Computed values

Formula  Symmetry  Functional  Bulk modulus B_0 [GPa]
trilithium arsenide  #194  r2SCAN+U+rVV10  37